Computed values

We ran DFT (PBE) on a substitutional oxygen impurity at the nitrogen site (site 6 of 8) in Ge₃Si₃N₈ [Pm] (1 in every 16 substituted) and found that its lattice constant a is 7.956 Å, its lattice constant b is 3.031 Å, its lattice constant c is 7.960 Å, its mean distance from the doped site to its 3 nearest neighbours is 1.871 Å and its change in volume per atom is 1.475 %.